Calculated properties

yttrium(III) selenide (Y2Se3) (Fddd, no. 70)
functional: r²SCAN+rVV10
average Bader charge of Y: 1.96 e
average Bader charge of Se: -1.31 e

Ba2BiS3 (Immm, no. 71)
functional: r²SCAN+rVV10
average Bader charge of Ba: 1.48 e
average Bader charge of Bi: 0.84 e
average Bader charge of S: -1.27 e

CuN4H12I4 (C2/m, no. 12)
functional: r²SCAN+U+rVV10
average Bader charge of Cu: 1.06 e
average Bader charge of N: -1.15 e
average Bader charge of H: 0.41 e
average Bader charge of I: -0.36 e

Ca4GeP4 (P42/nmc, no. 137)
functional: DFT-r2SCAN
average Bader charge of Ca: 1.45 e
average Bader charge of Ge: 0.50 e
average Bader charge of P: -1.58 e

CePd2Sn4 (Cmcm, no. 63)
functional: DFT-r2SCAN
average Bader charge of Ce: 1.41 e
average Bader charge of Pd: -0.75 e
average Bader charge of Sn: 0.02 e

KAg2RhCl6 (R-3, no. 148)
functional: r²SCAN+rVV10
average Bader charge of K: 0.87 e
average Bader charge of Ag: 0.60 e
average Bader charge of Rh: 1.04 e
average Bader charge of Cl: -0.52 e

La6SnAs2Te3 (C2/m, no. 12)
functional: r²SCAN+rVV10
average Bader charge of La: 1.57 e
average Bader charge of Sn: -1.78 e
average Bader charge of As: -1.79 e
average Bader charge of Te: -1.36 e

ordered CsI0.75Cl0.25 (Cmmm, no. 65)
functional: r²SCAN+rVV10
average Bader charge of Cs: 0.82 e
average Bader charge of I: -0.81 e
average Bader charge of Cl: -0.87 e

Y3PtIn3Si2 (P-62m)
functional: DFT-r2SCAN
average Bader charge of Y: 1.60 e
average Bader charge of Pt: -1.72 e
average Bader charge of In: 0.01 e
average Bader charge of Si: -1.56 e

BaIrP (P213, no. 198)
functional: DFT-r2SCAN
average Bader charge of Ba: 1.27 e
average Bader charge of Ir: -0.80 e
average Bader charge of P: -0.47 e

KP2Po (P21/m)
functional: r²SCAN+rVV10
average Bader charge of K: 0.79 e
average Bader charge of P: -0.16 e
average Bader charge of Po: -0.46 e

NaCoMnCl6 (C2/c)
functional: r²SCAN+U
average Bader charge of Na: 0.90 e
average Bader charge of Co: 1.29 e
average Bader charge of Mn: 1.62 e
average Bader charge of Cl: -0.63 e

HfZnGaAl (Pmmm, no. 47)
functional: DFT-r2SCAN
average Bader charge of Hf: 1.10 e
average Bader charge of Zn: -0.54 e
average Bader charge of Ga: -0.82 e
average Bader charge of Al: 0.26 e

Ca4Ag2O (I4/mmm, no. 139)
functional: DFT-r2SCAN
average Bader charge of Ca: 1.35 e
average Bader charge of Ag: -1.91 e
average Bader charge of O: -1.57 e

Sc4Mo2Al3C3 (C2/c, no. 15)
functional: DFT-r2SCAN
average Bader charge of Sc: 1.57 e
average Bader charge of Mo: 0.57 e
average Bader charge of Al: -0.64 e
average Bader charge of C: -1.83 e

LuZrGe4 (Amm2)
functional: DFT-r2SCAN
average Bader charge of Lu: 1.57 e
average Bader charge of Zr: 1.49 e
average Bader charge of Ge: -0.76 e

Pr2MoTe4O14 (P-1)
functional: DFT-r2SCAN
average Bader charge of Pr: 2.34 e
average Bader charge of Mo: 2.70 e
average Bader charge of Te: 2.41 e
average Bader charge of O: -1.21 e

Sr10Mg2Fe3Mo5O30 (P-1, no. 2)
functional: r²SCAN+U
average Bader charge of Sr: 1.64 e
average Bader charge of Mg: 1.76 e
average Bader charge of Fe: 1.93 e
average Bader charge of Mo: 2.74 e
average Bader charge of O: -1.31 e

Sr3Zn4Ga2 (C2/m)
functional: DFT-r2SCAN
average Bader charge of Sr: 1.36 e
average Bader charge of Zn: -0.57 e
average Bader charge of Ga: -0.91 e

PdPtAu2Sn6 (P21/c)
functional: DFT-r2SCAN
average Bader charge of Pd: -0.68 e
average Bader charge of Pt: -1.15 e
average Bader charge of Au: -0.80 e
average Bader charge of Sn: 0.57 e

Sc6TaO12 (R-3, no. 148)
functional: DFT-r2SCAN
average Bader charge of Sc: 2.12 e
average Bader charge of Ta: 3.04 e
average Bader charge of O: -1.31 e

Pb3HgI6Br2 (C2/m, no. 12)
functional: r²SCAN+rVV10
average Bader charge of Pb: 1.08 e
average Bader charge of Hg: 0.55 e
average Bader charge of I: -0.42 e
average Bader charge of Br: -0.62 e

Cs2RbHg2F7 (I4/mmm, no. 139)
functional: DFT-r2SCAN
average Bader charge of Cs: 0.91 e
average Bader charge of Rb: 0.92 e
average Bader charge of Hg: 1.30 e
average Bader charge of F: -0.76 e

BiMnO(PO4) (P21/c, no. 14)
functional: r²SCAN+U
average Bader charge of Bi: 2.00 e
average Bader charge of Mn: 1.60 e
average Bader charge of P: 3.86 e
average Bader charge of O: -1.49 e

W8Cr (I4/mmm, no. 139)
functional: DFT-r2SCAN
average Bader charge of W: -0.04 e
average Bader charge of Cr: 0.36 e

LaPtCuGa2 (P4/nmm)
functional: DFT-r2SCAN
average Bader charge of La: 1.57 e
average Bader charge of Pt: -0.95 e
average Bader charge of Cu: -0.64 e
average Bader charge of Ga: 0.02 e

K2TcI2Br4 (C2/m, no. 12)
functional: r²SCAN+rVV10
average Bader charge of K: 0.86 e
average Bader charge of Tc: 1.30 e
average Bader charge of I: -0.43 e
average Bader charge of Br: -0.54 e

SrMgGa (C2/m, no. 12)
functional: DFT-r2SCAN
average Bader charge of Sr: 1.28 e
average Bader charge of Mg: 0.80 e
average Bader charge of Ga: -2.08 e

CsAuThSe3 (Cmcm, no. 63)
functional: r²SCAN+rVV10
average Bader charge of Cs: 0.80 e
average Bader charge of Au: -0.20 e
average Bader charge of Th: 2.22 e
average Bader charge of Se: -0.94 e

La3YAs4 (Cmmm, no. 65)
functional: r²SCAN+rVV10
average Bader charge of La: 1.67 e
average Bader charge of Y: 1.84 e
average Bader charge of As: -1.71 e

YMgSn3 (Pbcm)
functional: DFT-r2SCAN
average Bader charge of Y: 1.52 e
average Bader charge of Mg: 1.47 e
average Bader charge of Sn: -1.00 e

BiScSe3 (R3m, no. 160)
functional: r²SCAN+rVV10
average Bader charge of Bi: 1.09 e
average Bader charge of Sc: 1.79 e
average Bader charge of Se: -0.96 e